With binary-encounter-Bethe (BEB) theory on G0W0 levels//ωB97X-D3(BJ), we obtain for gaseous FeOF (name: fluorooxoiron) (remark: not checked against measurements; a ground state's spin is unsure) a maximum total electron ionization cross section σ_max of 6.35 Å² and an electron energy at the ionization cross section maximum of 110 eV. With HSE06 on r2SCAN geometries, we obtain for an O atom (bonded to 1 In and 2 Ga at 1.85 to 2.26 Å) in amorphous indium gallium oxide with an atomic In:Ga ratio of 1:2 (non-defective cell, melt-quench realization 3) (remark: such values missed their lab check; a learned potential made the glass) a ¹⁷O NMR quadrupolar coupling parameter C_Q of 6.24 MHz. With r2SCAN meta-GGA, we obtain for Pt3Ti (Pm-3m) (L12 structure) a Bader charge of Pt at the site neighbouring 8 Pt and 4 Ti of -0.56 e and a QTAIM atomic charge of Ti surrounded by 12 Pt of 1.68 e. Calculations on W on Al's site in wurtzite AlN (P63mc) (charge -1, spin 2, about Cs symmetry, nucleus: W with 4 N at 2.03 to 2.17 Å, part of the defect and with the most spin) with DD-PBE0 on HSE06 geometries (remark: sensitive to the k-mesh) yield a spin-up minus spin-down electron count in the atom's Voronoi cell of 2.484 electrons. With rev-vdW-DF2, we obtain for an ordered monolayer of the carboxylic acid C12H24O3 (R-COOH → RCOO* + H*, R = 11-hydroxyundecyl, H* on a surface anion) on bare anatase TiO2(101) (2.58 molecules per nm², 1 per cell) (remark: this kind of calculation missed its lab check) a film thickness from the topmost atom of the uncoated substrate to the topmost atom of the monolayer, ignoring hydrogen of 8.4 Å. With rev-vdW-DF2//r2SCAN+rVV10, we obtain for the reaction O-H* + O-Al(NMe2)2* → (O)2Al(NMe2)* + HNMe2 (later ligand exchange; following O-H* + Al(NMe2)3 → O-Al(NMe2)2* + HNMe2; the grafted Al is bonded to one O and one OH of the surface) on hydroxylated α-Al2O3(0001) surface with 15.3 nm⁻² of bridging OH (lateral cell size 1.37 nm²) (remark: r2SCAN+rVV10 missed its lab check on barriers; the path ends above the lowest product, and the step's own rise may be far lower) a largest energy rise from any state to any later state along the reaction coordinate, including product desorption of 0.75 eV. With HSE06 on r2SCAN geometries, we obtain for an O atom (bonded to 3 In; 3.77 Å from the defect) at an O vacancy holding one H (charge +1; as H on metal; the missing O was bonded to 3 In and 1 Ga; nearest metals In at 2.1 Å, In at 2.1 Å, Ga at 2.4 Å, In at 2.6 Å and In at 3.6 Å) in amorphous In-Ga oxide (In:Ga = 3:1) (remark: such values missed their lab check; a learned potential made the glass) a ¹⁷O NMR quadrupolar coupling parameter C_Q of 4.70 MHz. Calculations on a regular Hf-O bond near the interface of the (100) face of orthorhombic Hf0.5Zr0.5O2 on amorphous Al2O3 (0.0 Å into the amorphous Al2O3 from interface 1, total charge 0, reaction: among the atoms of Hf-O + H2O, a step that breaks Al-O, Al-O, Al-O and O-H and forms Zr-O, Hf-O, Al-O, Al-O, Al-O and O-H) with r2SCAN+rVV10 (remark: one path at one site in one model; not checked against measurements) yield an initial-state energy, E_IS, with the lone neutral site and H2O in the gas phase as the energy zero of -0.53 eV and an energy change from the isolated neutral site and gaseous H2O to the final state of -0.44 eV. With RPBE//r2SCAN+rVV10, we obtain for the reaction Pb(CH3)* + F* + CH4(g) → Pb(CH3)2* + HF(g) at a top Pb atom (originally bonded to 7 F) on beta-PbF2 (111) (A = 1.35 nm² per surface cell) (remark: not checked against measurements; may include a rearrangement of the surface) a reaction energy for uptake of the ligand of 0.57 eV. Calculations on an ordered monolayer of the alkene C12H7F17 (Si-H* + R-CH=CH2 → Si-CH2CH2R*, R = 1H,1H,2H,2H-perfluorodecyl) on Si(110) with every atop Si site capped by one H atom (2.39 molecules/nm², 1 per cell) with rev-vdW-DF2 yield a total number of gauche linkages in the tails of 0 per cell, an average number of bonds anchoring the adsorbate to the surface of 1 per molecule and a C(molecule)–Si(surface) bond length of 1.92 Å. With HSE06 hybrid DFT, we obtain for a Si dangling bond (backed by three O) with added F near the interface of SiO2 on Si(111) (4.8 Å into the amorphous SiO2 from interface 2) (remark: one site in one model; the site was built around H, so may be tight; a lower structure may be missing; not checked against measurements) an E_b,F (positive if bound) w.r.t. interstitial F 4.2 Å into amorphous SiO2 at E_F = E_V(Si) of 5.00 eV, an E_bind(F) referenced to F interstitial 4.2 Å deep in a-SiO2, E_F = (E_V + E_C)/2 of Si, positive for binding of 4.45 eV and a F binding energy, E_F at the bottom of the Si conduction band, reference interstitial F 4.2 Å into amorphous SiO2, positive when bound of 3.89 eV. With RPBE//rev-vdW-DF2, we obtain for *IrCl3 → *IrCl2 + *Cl on Ir(111) predosed with silicon to 7.8 atoms nm⁻² (lateral cell area: 1.03 nm²) (remark: the surface itself rearranges; the clean surface's value is doubtful) a change in apparent activation energy relative to the clean surface, both measured from the gas phase of -1.16 eV. Calculations on interstitial O near the a-HfO2/a-In3GaZn2O8 interface (charge-dependent bonding (+2: 3 Hf + 1 O, -2: 3 Hf), 5.1 Å within a-HfO2 from interface 1) with HSE06 hybrid DFT (remark: one site in one model; one charge is only metastable; the glass itself may hold the carrier; the defect moves or rebonds away from this site; a charge may be bound only by the small cell; this method missed its lab check; includes rebonding) yield a vertical transition level relative to the a-In3GaZn2O8 valence band maximum, q = +1 → 0 of 1.15 eV, a Franck-Condon shift in the final state of the +1 → 0 charge transition of 1.51 eV and a ΔQ (+1/0) of 5.3 amu^½ Å. With PBE0-D3(BJ)//ωB97X-D3(BJ), we obtain for gaseous TeMe(NiPr2) (name: (diisopropylamido)(methyl)tellurium) (remark: not checked against measurements; the ion is at best metastable) an adiabatic ionization energy of 6.76 eV. With HSE06 hybrid DFT, we obtain for a near-interface V_O–H defect in the m-HfO2(001)/a-SiO2 stack (1.5 Å inside the m-HfO2 layer, measured from interface 1) (remark: one site in one model; the defect moves or rebonds away from this site; includes a wider rearrangement of the stack; this method missed its lab check) a trap energy above the monoclinic HfO2 valence band, +1/-1 transition of 4.64 eV. With binary-encounter-Bethe (BEB) theory on Hartree-Fock orbitals with an ωB97M-V threshold, we obtain for gaseous S(OtBu)2 (name: bis(tert-butoxo)sulfur) (remark: not checked against measurements) an electron energy at the ionization cross section maximum of 79 eV.